We ran r2SCAN ΔSCF on Mg_In-Hᵢ in indium(III) phosphide (charge 0, atom: Mg with 1 H at 2.06 Å and 3 P at 2.44 to 2.45 Å, part of the defect) (remark: such values missed their lab check, which had only other elements; one k-point can split like atoms by about 0.3 eV; the frozen core may make Mg's shifts 10 to 20% too large) and found that its ΔEB(Mg 2p) relative to Mg_In (q = -1) is 0.83 eV, its initial-state contribution to the Mg 2p core-level shift relative to substitutional Mg on the In site in charge state -1 is 0.81 eV and its final-state contribution to the Mg 2p core-level shift relative to Mg on the In site in charge state -1 is 0.02 eV.